Calculations on the point defect Fe_W in tungstenite (tungsten disulfide) [P6₃/mmc, hexagonal] with the study of a defect (r²SCAN+rVV10, against HSE06's band edges) yield a ΔH_f of the defect at E_F = E_VBM + E_g/2 in its most favorable growth limit of 2.22 eV. Calculations on Au on Ti's site in HfTi3O8 [P2/c] with the study of a defect (r²SCAN, against HSE06's band edges) yield a ΔH_f of the defect at E_F = E_VBM + E_g/2 in its most favorable growth limit of 2.98 eV and a defect formation energy at mid-gap on the lowest-energy site under the most favorable growth conditions of 2.98 eV. With the study of a defect (r²SCAN+rVV10, against HSE06's band edges), we obtain for the point defect Mnᵢ in aluminum monosulfide [R3m, rhombohedral] a ΔH_f of the defect at E_F = E_VBM + E_g/2 in its most favorable growth limit of 1.71 eV and a midgap interstitial formation energy E_form relative to the elemental phase of 0.78 eV. Calculations on a Tc-on-Ga substitution in ordered In0.25Ga0.75N [Cm] with the study of a defect (r²SCAN, against HSE06's band edges) yield a ΔH_f of the defect at E_F = E_VBM + E_g/2 in its most favorable growth limit of 1.34 eV and a defect formation energy at mid-gap on the lowest-energy site under the most favorable growth conditions of 1.34 eV. Calculations on interstitial F in Hf7SiO16 [P1] with the study of a defect (r²SCAN, against HSE06's band edges) yield a ΔH_f of the defect at E_F = E_VBM + E_g/2 in its most favorable growth limit of 0.41 eV and a midgap interstitial formation energy E_form relative to the elemental phase of -2.38 eV. With the study of a defect (r²SCAN, against HSE06's band edges), we obtain for the point defect Hᵢ in Cd₄Se₃S [Pmn2₁, orthorhombic] a ΔH_f of the defect at E_F = E_VBM + E_g/2 in its most favorable growth limit of 1.20 eV. With the study of a defect (r²SCAN, against HSE06's band edges), we obtain for the point defect Cu_Si in 8H-silicon carbide [P6₃mc, hexagonal] a ΔH_f of the defect at E_F = E_VBM + E_g/2 in its most favorable growth limit of 4.65 eV. Calculations on the point defect Bi_S in HgCd₄S₅ [R3m, rhombohedral] with the study of a defect (r²SCAN, against HSE06's band edges) yield a ΔH_f of the defect at E_F = E_VBM + E_g/2 in its most favorable growth limit of 2.07 eV. Calculations on Ge on Te's site in Cd4TeSe3 [Pmm2] with the study of a defect (r²SCAN+rVV10, against HSE06's band edges, with one trapped carrier's self-interaction removed) yield a ΔH_f of the defect at E_F = E_VBM + E_g/2 in its most favorable growth limit of 2.06 eV. With the study of a defect (r²SCAN, against HSE06's band edges), we obtain for a substitutional vanadium impurity at the Si site in KSi₂P₃ [C2/c, monoclinic] a ΔH_f of the defect at E_F = E_VBM + E_g/2 in its most favorable growth limit of 1.56 eV. Calculations on the point defect Hᵢ in MgHg₃Se₄ [P-43m, cubic] with the study of a defect (r²SCAN+rVV10, against HSE06's band edges) yield a ΔH_f of the defect at E_F = E_VBM + E_g/2 in its most favorable growth limit of 0.81 eV. Calculations on Ga on Si's site in Cu2ZnSiTe3S [Cm] with the study of a defect (r²SCAN, against HSE06's band edges) yield a ΔH_f of the defect at E_F = E_VBM + E_g/2 in its most favorable growth limit of -0.04 eV and a defect formation energy at mid-gap on the lowest-energy site under the most favorable growth conditions of -0.04 eV.